compound & symmetry & theory & result \\
\hline
tetragonal Ca$_2$LaN & #129 & r2SCAN+rVV10 & ħω_p (intraband, unscreened) 2.97 eV; lowest bare plasma energy over all polarisations 1.40 eV; lowest plasmon excitation energy 10.49 eV; −ε$_1$/ε$_2$ at 633 nm 1.3; α$_s$ (opaque sample) 44 %; visible light transmittance of a 10 nm film 69 % \\
NiRu3Rh2 & P-1 & r2SCAN meta-GGA & magnetisation μ$_{0M}$ 0.10 T; spin polarisation P(E$_F$) 4 % \\
Sr2Rh3IrGa4 & P-4m2 & r2SCAN meta-GGA & V$_{zz}$(Sr) 1.07 ×10²¹ V/m²; EFG asymmetry parameter η at the Sr site 0.87; Sr NQCC (absolute value) 7.86 MHz; highest Sr NQR frequency 1.23 MHz \\
rhombohedral Pt$_3$GaB & #155 & r2SCAN meta-GGA & heat of formation -0.45 eV atom⁻¹ \\
monoclinic Nb$_7$P$_4$ & #12 & r2SCAN meta-GGA & mean net atomic charge of Nb from Bader analysis 0.90 e; mean net atomic charge of P from Bader analysis -1.57 e \\
rhombohedral Ba$_2$ZnAl & #160 & r2SCAN+rVV10 & Al NQCC (absolute value) 0.778 MHz; highest Al NQR frequency 0.233 MHz \\
Cs2TlScI6 & R-3 & r2SCAN+rVV10 & number of electrons in occupied 5p states per I atom 5.5; centroid of the occupied I 5p PDOS (E$_{VBM}$ = 0) -1.32 eV \\
InSiTe3 & P-31m & r2SCAN+rVV10 & m*$_{DOS}$ (electrons) 0.96 m_0; effective density of states in the conduction band at 300 K 2.3e+19 cm⁻³; energy separation to the next conduction band 0.00 eV; hole effective mass m$_h$* 0.45 m_0; m*$_{DOS}$,h 0.77 m_0; 300 K effective density of valence-band states N$_V$ 1.7e+19 cm⁻³ \\
tetragonal RuAu$_2$Zn$_5$ & #139 & r2SCAN meta-GGA & V/N 14.6 Å^3/atom \\
triclinic CuTeF$_6$ & #2 & r2SCAN+U & minimum copper–fluorine bond distance d$_{min}$ 1.90 Å; minimum tellurium–fluorine bond distance d$_{min}$ 2.06 Å \\
triclinic C$_{26}$H$_{18}$N$_6$PtS$_4$ & #2 & r2SCAN+rVV10 & number of electrons in occupied 5d states per Pt atom 8.6; centroid of the occupied Pt 5d PDOS (E$_{VBM}$ = 0) -3.16 eV; number of electrons in occupied 2p states per C atom 2.5; centroid of the occupied C 2p PDOS (E$_{VBM}$ = 0) -6.27 eV; number of electrons in occupied 2p states per N atom 3.2; centroid of the occupied N 2p PDOS (E$_{VBM}$ = 0) -5.29 eV \\
rhombohedral Sc$_2$GaVO$_6$ & #146 & r2SCAN+U shifted to the HSE06 gap & n$_o$(589 nm) 2.09; refractive index along the c axis at 589 nm 2.03 \\
monoclinic La$_3$Ti$_3$O$_8$Se$_2$ & #11 & r2SCAN+U & conduction-band effective mass along b 1.5 m_0; effective electron mass at 20° to the ab-plane normal 4.8 m_0; electron effective mass at 20° from the a axis 7.2 m_0 \\
monoclinic Zr$_8$C$_3$O$_2$ & #12 & r2SCAN meta-GGA & V/N 15.4 Å^3/atom \\
SrNi4P6 & C2/c & r2SCAN meta-GGA & electron effective mass along a direction 13° from [101] 0.16 m_0; conduction-band effective mass along b 0.73 m_0; electron effective mass at 23° from the a axis 0.75 m_0 \\
tetragonal ScHfZrRh & #99 & r2SCAN meta-GGA & magnetisation μ$_{0M}$ 0.10 T; spin polarisation P(E$_F$) 19 % \\
BiCoSbO6 & P42nm & r2SCAN+U & normalized volume derivative of the magnetic moment, (V/M)(dM/dV) 0.04; hydrostatic bulk modulus 170 GPa \\
triclinic C$_{15}$H$_{14}$N$_2$OS$_2$ & #2 & r2SCAN+rVV10 & number of electrons in occupied 2p states per C atom 2.7; centroid of the occupied C 2p PDOS (E$_{VBM}$ = 0) -5.28 eV; number of electrons in occupied 1s states per H atom 0.6; centroid of the occupied H 1s PDOS (E$_{VBM}$ = 0) -6.36 eV; number of electrons in occupied 2p states per O atom 4.6; centroid of the occupied O 2p PDOS (E$_{VBM}$ = 0) -4.25 eV \\
tetragonal VRu$_3$Ga$_2$ & #123 & r2SCAN meta-GGA & V-3d N(E$_F$) per eV per V atom 0.36; Ru-4d N(E$_F$) per eV per Ru atom 0.53; Ga-4s N(E$_F$) per eV per Ga atom 0.006; Ga-4p N(E$_F$) per eV per Ga atom 0.10 \\
monoclinic PtCu$_5$ & #8 & r2SCAN meta-GGA & Fermi-level density of states g(E$_F$) in the presence of SOC 0.33 per eV per atom; cohesive energy E$_c$ including the spin-orbit interaction 4.16 eV atom⁻¹ \\
orthorhombic TiTaB & #63 & r2SCAN meta-GGA & Ta NQCC (absolute value) 263 MHz; highest Ta NQR frequency 53.5 MHz; V$_{zz}$(B) 0.03 ×10²¹ V/m² \\
CrGa12Al6 & P-1 & r2SCAN meta-GGA & average Bader volume of Cr 14.0 Å^3; average Bader volume of Ga 20.7 Å^3; average Bader volume of Al 12.9 Å^3 \\
tetragonal Cs$_2$SrBr$_2$Cl$_2$ & #139 & r2SCAN+rVV10 & mean net atomic charge of Cs from Bader analysis 0.87 e; mean net atomic charge of Sr from Bader analysis 1.59 e; mean net atomic charge of Br from Bader analysis -0.83 e; mean net atomic charge of Cl from Bader analysis -0.83 e \\
tetragonal BaAu$_2$GaGe & #119 & r2SCAN meta-GGA & absorption cross section per unit volume of a small sphere in water from 400 to 700 nm 20 μm²/μm³; absorption cross section per unit volume of a small sphere in water from 700 to 1350 nm 4.8 μm²/μm³ \\
trigonal YMgCo$_2$Ge$_2$ & #164 & r2SCAN meta-GGA & normalized volume derivative of the magnetic moment, (V/M)(dM/dV) 2.35; hydrostatic bulk modulus 102 GPa \\
LiTiF5 & C2/c & r2SCAN meta-GGA & Ti NQCC (absolute value) 49.3 MHz; highest Ti NQR frequency 10.6 MHz \\
monoclinic KTaCl$_6$ & #15 & r2SCAN+rVV10 & elastic stiffness C11 35.8 GPa; elastic stiffness C12 9.8 GPa; elastic stiffness C13 6.6 GPa; elastic stiffness C22 25.6 GPa; elastic stiffness C23 10.7 GPa; elastic stiffness C33 35.5 GPa \\
rhombohedral Na$_4$Sc$_3$AlO$_8$ & #166 & HSE06 hybrid DFT & calculated E$_g$ (with SOC) 5.58 eV \\
monoclinic Na$_2$MgRh$_2$O$_6$ & #12 & r2SCAN meta-GGA & V/N 11.5 Å^3/atom \\
monoclinic MgPdAu$_4$ & #12 & r2SCAN meta-GGA & heat of formation -0.33 eV atom⁻¹ \\
rhombohedral SrW$_6$S$_8$ & #148 & r2SCAN meta-GGA & V/N 19.3 Å^3/atom \\
trigonal ordered NaSn$_{0.5}$Ge$_{0.5}$P & #156 & HSE06 hybrid DFT & calculated energy band gap 1.03 eV \\